Calculated properties

InAlP2 (P-4m2) with Ge on 6.25% of the P sites (1.4×10²¹ cm⁻³), ordered alloy, periodic array of neutral dopants, at the undoped r2SCAN lattice, no spin-orbit coupling | HSE06 on r²SCAN geometries (remark: not checked against measurements; unreliable, as the coarse k-mesh may polarize the carriers falsely; its carriers are neither clearly free nor bound) | total magnetization per dopant atom 1 μB | local magnetization on Ge 0.20 μB | magnetic moment on the atoms neighboring Ge 0.13 μB
β-Ga2O3 (C2/m) with Ta on 4.17% of the Ga sites (1.6×10²¹ cm⁻³), periodic array of neutral dopants, site beside 6 O, at the undoped r2SCAN lattice, site symmetry m, no spin-orbit coupling | TASK on r²SCAN geometries (remark: not checked against measurements; dopant states pin the Fermi level, so the carrier count is an estimate) | total magnetization per dopant atom 1.2 μB | local magnetization on Ta 0.92 μB | magnetic moment on the atoms neighboring Ta -0.08 μB
Re-substituted InGaZnO₄ (R3m, 11.1% of the In sublattice, 1.4×10²¹ cm⁻³), Ga and Zn in separate layers, periodic neutral dopants, undoped r2SCAN lattice, site symmetry m | r2SCAN meta-GGA (remark: not checked against measurements) | total magnetization per dopant atom 2.98 μB
cubic BN (F-43m) with a 6.25% Ge fraction on the N sublattice (5.3×10²¹ cm⁻³), periodic doping, neutral charge state, lattice vectors held at pristine r2SCAN values, -43m symmetry at the dopant, SOC off | TASK on r²SCAN geometries (remark: not checked against measurements; another form is close in energy, and other methods may prefer it; its carriers are neither clearly free nor bound) | total magnetization per dopant atom 0.96 μB | local magnetization on Ge 0.30 μB | magnetic moment on the atoms neighboring Ge 0.24 μB
4H-SiC (P63mc) with Mn on 6.25% of the Si sites (3.0×10²¹ cm⁻³), periodic array of neutral dopants, site beside 4 C (quasi-cubic), at the undoped r2SCAN lattice, site symmetry 3m, no spin-orbit coupling | HSE06 on r²SCAN geometries (remark: not checked against measurements; another form is close in energy, and other methods may prefer it) | total magnetization per dopant atom 3 μB | local magnetization on Mn 3.34 μB | magnetic moment on the atoms neighboring Mn -0.46 μB
In-doped cubic ZnS (F-43m) with 1.56% of the Zn sites substituted (4.0×10²⁰ cm⁻³), periodic neutral impurities, r2SCAN lattice of the undoped host, spin-orbit coupling neglected | r2SCAN meta-GGA (remark: not checked against measurements; its carriers are neither clearly free nor bound) | total magnetization per dopant atom 0.93 μB | local magnetization on In 0.30 μB | magnetic moment on the atoms neighboring In 0.36 μB